harmonic transition-state theory on r2SCAN+rVV10//rev-vdW-DF2 predicts that the surface reaction Si(CH₃)₂(OC(CH₃)(CHC(CH₃)(O)))(ads) → acac(ads) + Si(CH₃)₂(ads) on Ru(0001) (acac: acetylacetonate) (remark: the same calculation in rev-vdW-DF2 missed its lab check on barriers) has a log10(k_f/s⁻¹) at 200 °C of 8.0, a log10(k_f/s⁻¹) at 300 °C of 8.9, a log10(k_f/s⁻¹) at 400 °C of 9.5 and a log10 of the site-normalized backward rate constant in s⁻¹ at unit coverages, 300 °C of 8.5.
harmonic transition-state theory on optB88-vdW//rev-vdW-DF2 gives dissociation of adsorbed CO into C* and O* on Mo(110) (remark: the same calculation in rev-vdW-DF2 missed its lab check on barriers) a log10(k_f/s⁻¹) at 200 °C of 4.0, a log10(k_f/s⁻¹) at 300 °C of 5.4, a log10(k_f/s⁻¹) at 400 °C of 6.4, a log10 of the site-normalized backward rate constant in s⁻¹ at unit coverages, 300 °C of -8.8 and a log10 of the reactive sticking probability at 300 °C of 0.0.